Compound, Space group, System, Functional, Remark, Result
aqueous-phase deprotonation reaction [Fe(NH2OH)(H2O)5]²⁺ → [Fe(NH2OH)(OH)(H2O)4]⁺ + H⁺, -, "ligand, in any protonation state: hydroxylamine", LC-ωPBE-D3(BJ)/SMD//B3LYP-D4 with no outer waters and a literature proton hydration energy, the same calculation in ωB97M-V/SMD missed its lab check; the method's mean absolute error on like measurements is 4.1 log units, pKa at 25 °C 7.0
pair of neutral P and Co atoms in vacuum, -, "lowest electronic state found, relative to the separated-atom limit", scalar-relativistic PBE0, not checked against measurements, interaction energy (0.5 Å apart) 794.5 eV; interaction energy (0.6 Å apart) 459.0 eV; interaction energy (0.7 Å apart) 269.3 eV; interaction energy (0.8 Å apart) 153.2 eV; interaction energy (0.9 Å apart) 88.46 eV; interaction energy (1 Å apart) 52.89 eV
gas-phase ion-pair formation e⁻ + C4F10 → n-C4F9⁺ + F⁻ + e⁻, -, parent molecule: decafluorobutane, r2SCAN-D4//ωB97X-D3(BJ), not checked against measurements, thermochemical threshold energy at 0 K 10.80 eV
α-cristobalite-type SiO2(101) with 4.9 CH3/nm² attached to surface silicon atoms, -, "N atom (in N2O; bonded to N and O) of reacted N2O (turned into CH3N2O (with CH3 from the slab, on Si)), adsorbed at an areal density of 0.61/nm²", PBEsol ΔSCF on r2SCAN+rVV10 geometries, "its lab check passed, but had no case like this; other products may be lower; less sure, as electrons probably drifted into a level that the hole pulls down", "core-level N 1s binding energy (from the vacuum level of the adsorbate-free surface, calibrated to one measured line) 406.98 eV"
clean AlN(10-10), -, "reaction N2H4(g) → N2H3* + H* (dissociative adsorption; N2H3 goes to the Al atom and H to the N atom) at two bonded surface atoms (bare Al and bare N), 1.23 nm² cell", r2SCAN+rVV10, -, Bader charge of the reacting Al atom at the transition state 2.50 e; Bader charge of the reacting H atom at the transition state 0.49 e
gas-phase reaction MoH5 → MoH4 + H, -, -, a collision-limit estimate on CCSD(T)//PBE0-D3(BJ), not checked against measurements, log10 of an upper bound on the high-pressure rate constant in s⁻¹ (200 °C) -8.4; log10 of an upper bound on the high-pressure rate constant in s⁻¹ (300 °C) -4.2; log10 of an upper bound on the high-pressure rate constant in s⁻¹ (400 °C) -1.3
gaseous TeH(SiMe3), -, name: hydrido(trimethylsilyl)tellurium, binary-encounter-Bethe (BEB) theory on Hartree-Fock orbitals with an ωB97M-V threshold, not checked against measurements, total electron-impact ionization cross section at 70 eV 17.6 Å²; total electron-impact ionization cross section at 100 eV 16.5 Å²; total electron-impact ionization cross section at 200 eV 12.4 Å²; total electron-impact ionization cross section at 500 eV 7.00 Å²; total electron-impact ionization cross section at 1000 eV 4.17 Å²
Ru, P6_3/mmc, Ti replacing Ru at the peak of the γ-surface path for a 1/3[1-100] displacement on (0001), RPBE on r2SCAN geometries, not checked against measurements, "segregation energy (on the site nearest the fault plane, negative if bound) -0.333 eV"